Calculated properties

Q: What does HSE06 give for C on Si's site near the interface of SiO2 on the polar faces of 4H-SiC (0.8 Å into the 4H-SiC from interface 1, the Si face, (0001), of 4H-SiC against SiO2, at a site bonded to 3 C + 1 O) (remark: one site in one model; a metastable level; includes a wider rearrangement of the stack; its depth differs with its charge; this method missed its lab check; includes rebonding)?
A: The vertical level above valence band of 4H-SiC (charge +2 to +1) is 1.97 eV, the relaxation energy after the vertical transition (charge +2 to +1) is 1.13 eV and the mass-weighted displacement ΔQ between the charge states (+2/+1) is 5.3 amu^½ Å.